Calculated properties

crystal; symmetry; functional; average electron effective mass [m_e]
In2SSe2; Cm; r2SCAN meta-GGA; 0.17
La2AlInO6; R-3; SCAN+rVV10; 0.86
Sr3SiO; Imma; OFR2; 0.13
LaAuSe2; Pnnm; r2SCAN meta-GGA; 0.41
Sn3P4; P-43m; DFT (PBEsol); 0.28
KAgTe; P-6m2; r2SCAN meta-GGA; 0.10
CsKPdC2; P3m1; EV93; 0.58
K2Li2SeTe; P4mm; HSE06 hybrid DFT; 0.28